With r²SCAN, we obtain for a (001) film of EuVO4 (about 11 Å thick, with S for the outermost O) a workfunction of 5.19 eV.
With r²SCAN+rVV10, we obtain for a neutral vacancy on the O sublattice (site 1 of 3) in KGaCr2O8 (space group C2/m) (36-site supercell) (remark: doubtful: differences from other cells or methods may come from unequal k-meshes, smearings or other settings) a largest local spin magnetic moment μ_spin of 1.398 μB.
Calculations on WMo2SSe5 (space group Cm) with HSE06+D3 yield a lattice parameter a of 16.86 angstrom, a b-axis lattice constant of 3.244 angstrom, a unit-cell parameter c of 6.785 angstrom, a volumetric mass density of 7.471 g/cm³, a mean nearest-neighbor separation of 2.468 angstrom and a cell angle beta (conventional cell) of 105.9 degrees.
With DFT-LDA, we obtain for As substituting for Te in Nb2CSTe (space group P3m1) (substituted fraction x = 1/7) a calculated HOMO-LUMO energy gap ΔE_HL of 0.000 eV.
Calculations on Ni3PdCu2Sn2 (space group Pn-3m) with GGA-PBEsol yield an E_form of -0.21 eV per atom.
Calculations on a (11-20)-oriented surface of BaMg2Au (space group R3m) (d_slab = 4.8 Å) with HSE yield a calculated energy gap of 0.00 eV.
Calculations on a (001)-oriented surface of Ba4TeI4 (space group C2/m) (d_slab = 10.3 Å) with BLYP yield a mean density of states in a window of roughly ±0.2 eV centred on E_F of 0.522 states/eV per atom.
Calculations on neutral interstitial H in ordered In0.75Al0.25P (space group R-3m) (32-atom cell, μ_i = μ_i(pure element)) with SevenNet-0 (machine-learned potential) yield an E_f of 0.67 eV.
With HSE12, we obtain for the (010) surface of Cd3S2Se (space group Fdd2) (18.8 Å film) a calculated minimum direct band gap of 2.452 eV.
Calculations on Mn2Ag2AlS6 (space group C2/m) with MACE-MPA-0 (machine-learned potential) yield a mean atomic volume of 21.0 Å³ per atom.
Calculations on a neutral Sc antisite on the Te site in Sc10Ge3Te3 (space group P-62m) (32-site supercell) with HSE yield a mean density of states in a window of roughly ±0.4 eV centred on E_F of 0.632 states/eV per atom.
Calculations on ScIn2N3 (space group P3m1) with PET-MAD-S 1.6 (machine-learned potential) yield a G_Hill of 51.16 GPa, an E_VRH of 136.3 GPa, a C11 of 225.2 GPa, a C12 of 100.9 GPa, a C13 of 80.83 GPa and a C33 of 242.3 GPa.